First-principles data

| crystal | case | theory | quadrupole coupling eQVzz/h of ⁷³Ge [MHz] | net spin on the atom (in its Voronoi cell) [electrons] |
|---|---|---|---|---|
| rutile germanium dioxide | vacancy-As pair (V_Ge–As_Ge), charge -2, spin 1/2, about C1 symmetry, nucleus: Ge with 6 O at 1.74 to 1.97 Å, 1.91 Å from the atom with the most spin | DD-PBE0 on HSE06 geometries | 37.1 | -0.008 |